DFT results

Compound	Space group	Case	Theory	Workfunction [eV]
LiRhPdSb	P4/nmm	(113) surface	r2SCAN	4.05
B4 Nb1 Sc1(112) surface	Immm, #71	-	r2SCAN	4.14